Relaxed structures from a DFT study of SiH3SiH2SiH2 adsorbed on Si-terminated NiSi2(111) precovered with 15.6 Si per nm²

They can include metastable forms and reference structures, such as a clean host or a free molecule. Learned potentials proposed many of the starting structures, and made any amorphous part.

A slab (H7Ni36Si93), relaxed in rev-vdW-DF2 with the first 54 atoms held:
136
Lattice="11.5344 0 0 -5.7672 9.9891 0 0 0 32.5" pbc="T T F"
Si 0 2.22 6
Si 3.845 2.22 6
Si 7.69 2.22 6
Si -1.922 5.55 6
Si 1.922 5.55 6
Si 5.767 5.55 6
Si -3.845 8.879 6
Si 0 8.879 6
Si 3.845 8.879 6
Ni 1.922 1.11 6.785
Ni 5.767 1.11 6.785
Ni 9.612 1.11 6.785
Ni 0 4.44 6.785
Ni 3.845 4.44 6.785
Ni 7.69 4.44 6.785
Ni -1.922 7.769 6.785
Ni 1.922 7.769 6.785
Ni 5.767 7.769 6.785
Si 0 0 7.57
Si 3.845 0 7.57
Si 7.69 0 7.57
Si -1.922 3.33 7.57
Si 1.922 3.33 7.57
Si 5.767 3.33 7.57
Si -3.845 6.659 7.57
Si 0 6.659 7.57
Si 3.845 6.659 7.57
Si 1.922 1.11 9.139
Si 5.767 1.11 9.139
Si 9.612 1.11 9.139
Si 0 4.44 9.139
Si 3.845 4.44 9.139
Si 7.69 4.44 9.139
Si -1.922 7.769 9.139
Si 1.922 7.769 9.139
Si 5.767 7.769 9.139
Ni 0 0 9.924
Ni 3.845 0 9.924
Ni 7.69 0 9.924
Ni -1.922 3.33 9.924
Ni 1.922 3.33 9.924
Ni 5.767 3.33 9.924
Ni -3.845 6.659 9.924
Ni 0 6.659 9.924
Ni 3.845 6.659 9.924
Si 0 2.22 10.709
Si 3.845 2.22 10.709
Si 7.69 2.22 10.709
Si -1.922 5.55 10.709
Si 1.922 5.55 10.709
Si 5.767 5.55 10.709
Si -3.845 8.879 10.709
Si 0 8.879 10.709
Si 3.845 8.879 10.709
Si -1.891 3.311 12.281
Si 1.947 3.315 12.287
Si 5.782 3.31 12.278
Si -3.82 6.657 12.279
Si 0.039 6.653 12.261
Si 3.857 6.652 12.261
Si -5.743 9.974 12.287
Si -1.897 9.974 12.287
Si 1.947 9.956 12.263
Ni 0.019 2.208 13.098
Ni 3.874 2.204 13.093
Ni 7.709 2.168 13.055
Ni 1.947 5.55 13.059
Ni -1.867 5.557 13.057
Ni 5.762 5.552 13.051
Ni -3.816 8.862 13.096
Ni 0.037 8.855 13.06
Ni 3.857 8.856 13.061
Si 7.712 4.426 13.653
Si 1.948 1.096 13.894
Si 5.787 1.066 13.874
Si 9.64 1.07 13.866
Si 0.049 4.434 13.869
Si 3.849 4.432 13.861
Si -1.877 7.771 13.879
Si 1.949 7.753 13.9
Si 5.777 7.769 13.865
Si 7.727 2.146 15.399
Si 1.962 5.544 15.416
Si 5.773 5.549 15.394
Si -1.841 5.552 15.402
Si 0.054 8.843 15.419
Si 3.87 8.845 15.418
Si 0.031 2.201 15.46
Si 3.896 2.199 15.455
Si -3.8 8.846 15.461
Ni 7.737 4.412 15.878
Ni 9.652 1.054 16.238
Ni 0.07 4.431 16.244
Ni 3.862 4.427 16.232
Ni 5.792 7.762 16.239
Ni 5.809 1.046 16.251
Ni 1.968 1.088 16.261
Ni 1.967 7.742 16.291
Ni -1.853 7.758 16.261
Si 5.905 3.356 16.75
Si 9.565 3.356 16.761
Si 7.734 6.519 16.774
Si 1.966 3.303 17.012
Si 0.04 6.63 17.033
Si 3.897 6.63 17.013
Si -5.722 9.97 17.006
Si -1.885 9.966 17.025
Si 1.966 9.967 17.029
Si 5.774 0.995 18.707
Si 9.613 1.004 18.687
Si 1.934 1.105 18.682
Si 0.098 4.478 18.694
Si 3.764 4.469 18.682
Si -1.83 7.807 18.713
Si 1.92 7.765 18.7
Si 5.693 7.814 18.679
Si 5.828 3.343 19.076
Si 9.585 3.343 19.098
Si 7.696 6.592 19.111
Si 1.936 3.313 19.702
Si 0.046 6.662 19.713
Si 3.821 6.663 19.657
Si 1.936 9.938 19.714
Si -5.754 9.986 19.674
Si -1.919 9.979 19.724
Si 7.701 4.416 20.046
H 6.248 7.75 21.775
H 4.438 4.367 22.093
Si 7.575 4.218 22.384
H 7.811 2.775 22.709
H -2.884 5.037 23.026
Si 5.441 4.951 23.041
Si 5.488 7.297 22.983
H 4.131 7.92 22.971
H 6.235 7.766 24.192
H 5.119 4.474 24.422

A slab (H7Ni36Si93), relaxed in rev-vdW-DF2 with the first 54 atoms held:
136
Lattice="11.5344 0 0 -5.7672 9.9891 0 0 0 32.5" pbc="T T F"
Si 0 2.22 6
Si 3.845 2.22 6
Si 7.69 2.22 6
Si -1.922 5.55 6
Si 1.922 5.55 6
Si 5.767 5.55 6
Si -3.845 8.879 6
Si 0 8.879 6
Si 3.845 8.879 6
Ni 1.922 1.11 6.785
Ni 5.767 1.11 6.785
Ni 9.612 1.11 6.785
Ni 0 4.44 6.785
Ni 3.845 4.44 6.785
Ni 7.69 4.44 6.785
Ni -1.922 7.769 6.785
Ni 1.922 7.769 6.785
Ni 5.767 7.769 6.785
Si 0 0 7.57
Si 3.845 0 7.57
Si 7.69 0 7.57
Si -1.922 3.33 7.57
Si 1.922 3.33 7.57
Si 5.767 3.33 7.57
Si -3.845 6.659 7.57
Si 0 6.659 7.57
Si 3.845 6.659 7.57
Si 1.922 1.11 9.139
Si 5.767 1.11 9.139
Si 9.612 1.11 9.139
Si 0 4.44 9.139
Si 3.845 4.44 9.139
Si 7.69 4.44 9.139
Si -1.922 7.769 9.139
Si 1.922 7.769 9.139
Si 5.767 7.769 9.139
Ni 0 0 9.924
Ni 3.845 0 9.924
Ni 7.69 0 9.924
Ni -1.922 3.33 9.924
Ni 1.922 3.33 9.924
Ni 5.767 3.33 9.924
Ni -3.845 6.659 9.924
Ni 0 6.659 9.924
Ni 3.845 6.659 9.924
Si 0 2.22 10.709
Si 3.845 2.22 10.709
Si 7.69 2.22 10.709
Si -1.922 5.55 10.709
Si 1.922 5.55 10.709
Si 5.767 5.55 10.709
Si -3.845 8.879 10.709
Si 0 8.879 10.709
Si 3.845 8.879 10.709
Si -1.891 3.311 12.281
Si 1.947 3.316 12.287
Si 5.782 3.31 12.278
Si -3.82 6.657 12.278
Si 0.04 6.653 12.261
Si 3.857 6.652 12.26
Si -5.742 9.974 12.287
Si -1.897 9.974 12.287
Si 1.947 9.957 12.263
Ni 0.02 2.208 13.098
Ni 3.875 2.204 13.093
Ni 7.709 2.168 13.055
Ni 1.947 5.55 13.059
Ni -1.867 5.557 13.057
Ni 5.763 5.553 13.051
Ni -3.816 8.862 13.096
Ni 0.038 8.855 13.06
Ni 3.858 8.856 13.061
Si 7.713 4.427 13.653
Si 1.948 1.096 13.894
Si 5.787 1.067 13.874
Si 9.64 1.07 13.866
Si 0.049 4.435 13.868
Si 3.849 4.432 13.861
Si -1.877 7.771 13.879
Si 1.949 7.753 13.9
Si 5.778 7.769 13.864
Si 7.727 2.146 15.399
Si 1.963 5.544 15.416
Si 5.773 5.549 15.394
Si -1.841 5.552 15.402
Si 0.054 8.843 15.419
Si 3.871 8.845 15.418
Si 0.032 2.201 15.46
Si 3.897 2.199 15.456
Si -3.8 8.846 15.461
Ni 7.738 4.412 15.878
Ni 9.652 1.054 16.238
Ni 0.071 4.431 16.244
Ni 3.862 4.427 16.232
Ni 5.792 7.762 16.238
Ni 5.81 1.047 16.252
Ni 1.969 1.088 16.26
Ni 1.968 7.743 16.291
Ni -1.852 7.758 16.261
Si 5.906 3.356 16.75
Si 9.565 3.357 16.76
Si 7.734 6.519 16.773
Si 1.966 3.303 17.012
Si 0.04 6.63 17.033
Si 3.897 6.63 17.013
Si -5.721 9.971 17.006
Si -1.885 9.966 17.025
Si 1.966 9.968 17.029
Si 5.775 0.995 18.708
Si 9.614 1.004 18.687
Si 1.935 1.105 18.682
Si 0.1 4.477 18.694
Si 3.766 4.47 18.682
Si -1.829 7.806 18.713
Si 1.921 7.765 18.701
Si 5.694 7.813 18.678
Si 5.829 3.343 19.077
Si 9.586 3.342 19.097
Si 7.697 6.591 19.111
Si 1.938 3.313 19.702
Si 0.047 6.662 19.713
Si 3.822 6.663 19.658
Si 1.937 9.938 19.715
Si -5.752 9.986 19.673
Si -1.918 9.979 19.724
Si 7.702 4.415 20.045
H 6.277 7.743 21.756
H 4.449 4.38 22.11
Si 7.586 4.216 22.384
H 7.819 2.772 22.707
H -2.865 5.032 23.02
Si 5.461 4.963 23.049
Si 5.524 7.308 22.975
H 4.174 7.944 22.971
H 6.287 7.781 24.172
H 5.143 4.495 24.435

A slab (H7Ni36Si93), relaxed in rev-vdW-DF2 with the first 54 atoms held:
136
Lattice="11.5344 0 0 -5.7672 9.9891 0 0 0 32.5" pbc="T T F"
Si 0 2.22 6
Si 3.845 2.22 6
Si 7.69 2.22 6
Si -1.922 5.55 6
Si 1.922 5.55 6
Si 5.767 5.55 6
Si -3.845 8.879 6
Si 0 8.879 6
Si 3.845 8.879 6
Ni 1.922 1.11 6.785
Ni 5.767 1.11 6.785
Ni 9.612 1.11 6.785
Ni 0 4.44 6.785
Ni 3.845 4.44 6.785
Ni 7.69 4.44 6.785
Ni -1.922 7.769 6.785
Ni 1.922 7.769 6.785
Ni 5.767 7.769 6.785
Si 0 0 7.57
Si 3.845 0 7.57
Si 7.69 0 7.57
Si -1.922 3.33 7.57
Si 1.922 3.33 7.57
Si 5.767 3.33 7.57
Si -3.845 6.659 7.57
Si 0 6.659 7.57
Si 3.845 6.659 7.57
Si 1.922 1.11 9.139
Si 5.767 1.11 9.139
Si 9.612 1.11 9.139
Si 0 4.44 9.139
Si 3.845 4.44 9.139
Si 7.69 4.44 9.139
Si -1.922 7.769 9.139
Si 1.922 7.769 9.139
Si 5.767 7.769 9.139
Ni 0 0 9.924
Ni 3.845 0 9.924
Ni 7.69 0 9.924
Ni -1.922 3.33 9.924
Ni 1.922 3.33 9.924
Ni 5.767 3.33 9.924
Ni -3.845 6.659 9.924
Ni 0 6.659 9.924
Ni 3.845 6.659 9.924
Si 0 2.22 10.709
Si 3.845 2.22 10.709
Si 7.69 2.22 10.709
Si -1.922 5.55 10.709
Si 1.922 5.55 10.709
Si 5.767 5.55 10.709
Si -3.845 8.879 10.709
Si 0 8.879 10.709
Si 3.845 8.879 10.709
Si -1.891 3.311 12.281
Si 1.947 3.316 12.287
Si 5.782 3.31 12.278
Si -3.82 6.657 12.278
Si 0.04 6.653 12.261
Si 3.857 6.652 12.26
Si -5.743 9.974 12.287
Si -1.897 9.974 12.287
Si 1.947 9.957 12.263
Ni 0.019 2.208 13.098
Ni 3.875 2.204 13.093
Ni 7.709 2.168 13.055
Ni 1.947 5.55 13.059
Ni -1.867 5.557 13.057
Ni 5.763 5.552 13.051
Ni -3.816 8.862 13.095
Ni 0.037 8.855 13.06
Ni 3.858 8.856 13.061
Si 7.713 4.426 13.653
Si 1.948 1.096 13.893
Si 5.787 1.067 13.874
Si 9.64 1.07 13.866
Si 0.049 4.435 13.869
Si 3.849 4.432 13.861
Si -1.877 7.771 13.879
Si 1.949 7.753 13.9
Si 5.777 7.769 13.864
Si 7.727 2.146 15.398
Si 1.963 5.544 15.416
Si 5.773 5.549 15.394
Si -1.841 5.552 15.402
Si 0.054 8.843 15.419
Si 3.871 8.845 15.418
Si 0.032 2.201 15.46
Si 3.897 2.199 15.456
Si -3.8 8.846 15.46
Ni 7.737 4.412 15.878
Ni 9.652 1.053 16.238
Ni 0.071 4.431 16.244
Ni 3.862 4.427 16.232
Ni 5.793 7.762 16.238
Ni 5.81 1.046 16.251
Ni 1.969 1.088 16.26
Ni 1.967 7.743 16.291
Ni -1.852 7.758 16.261
Si 5.906 3.356 16.75
Si 9.565 3.356 16.761
Si 7.734 6.519 16.774
Si 1.966 3.303 17.012
Si 0.04 6.63 17.033
Si 3.897 6.63 17.013
Si -5.721 9.971 17.006
Si -1.885 9.966 17.024
Si 1.966 9.967 17.029
Si 5.775 0.995 18.707
Si 9.614 1.004 18.687
Si 1.935 1.105 18.682
Si 0.099 4.477 18.694
Si 3.766 4.469 18.682
Si -1.829 7.806 18.713
Si 1.921 7.765 18.701
Si 5.694 7.813 18.679
Si 5.829 3.343 19.076
Si 9.585 3.342 19.097
Si 7.697 6.591 19.111
Si 1.937 3.313 19.702
Si 0.047 6.662 19.713
Si 3.822 6.663 19.658
Si 1.937 9.937 19.715
Si -5.753 9.986 19.672
Si -1.918 9.979 19.724
Si 7.702 4.416 20.046
H 6.269 7.75 21.756
H 4.443 4.384 22.109
Si 7.581 4.221 22.384
H 7.813 2.777 22.71
H -2.871 5.036 23.021
Si 5.455 4.967 23.048
Si 5.515 7.313 22.974
H 4.163 7.945 22.969
H 6.276 7.786 24.172
H 5.136 4.5 24.434

A slab (Ni36Si90), relaxed in rev-vdW-DF2 with the first 54 atoms held:
126
Lattice="11.5344 0 0 -5.7672 9.9891 0 0 0 32.5" pbc="T T F"
Si 0 2.22 6
Si 3.845 2.22 6
Si 7.69 2.22 6
Si -1.922 5.55 6
Si 1.922 5.55 6
Si 5.767 5.55 6
Si -3.845 8.879 6
Si 0 8.879 6
Si 3.845 8.879 6
Ni 1.922 1.11 6.785
Ni 5.767 1.11 6.785
Ni 9.612 1.11 6.785
Ni 0 4.44 6.785
Ni 3.845 4.44 6.785
Ni 7.69 4.44 6.785
Ni -1.922 7.769 6.785
Ni 1.922 7.769 6.785
Ni 5.767 7.769 6.785
Si 0 0 7.57
Si 3.845 0 7.57
Si 7.69 0 7.57
Si -1.922 3.33 7.57
Si 1.922 3.33 7.57
Si 5.767 3.33 7.57
Si -3.845 6.659 7.57
Si 0 6.659 7.57
Si 3.845 6.659 7.57
Si 1.922 1.11 9.139
Si 5.767 1.11 9.139
Si 9.612 1.11 9.139
Si 0 4.44 9.139
Si 3.845 4.44 9.139
Si 7.69 4.44 9.139
Si -1.922 7.769 9.139
Si 1.922 7.769 9.139
Si 5.767 7.769 9.139
Ni 0 0 9.924
Ni 3.845 0 9.924
Ni 7.69 0 9.924
Ni -1.922 3.33 9.924
Ni 1.922 3.33 9.924
Ni 5.767 3.33 9.924
Ni -3.845 6.659 9.924
Ni 0 6.659 9.924
Ni 3.845 6.659 9.924
Si 0 2.22 10.709
Si 3.845 2.22 10.709
Si 7.69 2.22 10.709
Si -1.922 5.55 10.709
Si 1.922 5.55 10.709
Si 5.767 5.55 10.709
Si -3.845 8.879 10.709
Si 0 8.879 10.709
Si 3.845 8.879 10.709
Si -1.887 3.31 12.277
Si 1.949 3.314 12.289
Si 5.782 3.309 12.275
Si -3.82 6.658 12.275
Si 0.044 6.654 12.264
Si 3.856 6.653 12.263
Si -5.74 9.974 12.289
Si -1.895 9.973 12.289
Si 1.949 9.954 12.264
Ni 7.712 2.166 13.046
Ni -1.864 5.557 13.046
Ni 5.763 5.552 13.041
Ni 0.022 2.207 13.096
Ni 3.875 2.203 13.094
Ni 1.949 5.544 13.066
Ni -3.815 8.862 13.094
Ni 0.038 8.857 13.067
Ni 3.863 8.859 13.066
Si 7.714 4.426 13.643
Si 1.95 1.094 13.894
Si 5.792 1.071 13.876
Si 9.641 1.074 13.869
Si 0.046 4.433 13.869
Si 3.857 4.43 13.865
Si -1.877 7.768 13.876
Si 1.953 7.752 13.899
Si 5.781 7.764 13.865
Si 7.733 2.147 15.388
Si -1.837 5.549 15.388
Si 1.97 5.534 15.429
Si 5.778 5.544 15.381
Si 0.059 8.845 15.431
Si 3.882 8.846 15.429
Si 0.038 2.198 15.46
Si 3.901 2.195 15.459
Si -3.795 8.844 15.459
Ni 7.741 4.41 15.86
Ni 9.658 1.064 16.244
Ni 0.063 4.423 16.244
Ni 3.881 4.418 16.237
Ni 5.804 7.75 16.237
Ni 1.97 1.083 16.252
Ni 5.816 1.06 16.253
Ni 1.976 7.738 16.284
Ni -1.855 7.752 16.253
Si 5.924 3.362 16.773
Si 9.558 3.361 16.771
Si 7.74 6.508 16.773
Si 1.971 3.304 17.006
Si 0.04 6.625 17.032
Si 3.91 6.622 17.025
Si -5.721 9.96 17.006
Si -1.875 9.962 17.018
Si 1.973 9.972 17.032
Si 1.954 1.092 18.678
Si 5.806 1.057 18.704
Si 9.637 1.065 18.693
Si 0.052 4.441 18.693
Si 3.853 4.441 18.688
Si 1.959 7.749 18.688
Si -1.857 7.763 18.704
Si 5.771 7.763 18.688
Si 5.985 3.414 19.116
Si 9.455 3.421 19.114
Si 7.726 6.429 19.116
Si 1.957 3.318 19.631
Si 3.863 6.65 19.649
Si -5.74 9.965 19.632
Si 0.063 6.651 19.66
Si 1.962 9.94 19.66
Si -1.882 9.966 19.659
Si 7.719 4.423 20.448
